Computed values

compound	symmetry	case	theory	remark	average Fermi velocity [10⁵ m/s]
PtCu3	Pm-3m	on the lattice of PtNi3	WC	doubtful	5.931